the Al-terminated NiAl(100) surface with one Al atom at 5.7 Å depth replaced by Ta was studied in rev-vdW-DF2, where its height of Ta above the clean surface's top atoms equals -5.69 Å, its displacement of Ta from the lattice site equals 0.04 Å, its distance from Ta to the nearest Ni equals 2.52 Å, its distance from Ta to the nearest Al equals 2.91 Å, its Bader charge of Ta equals 0.99 e and its largest displacement of a host atom equals 0.09 Å.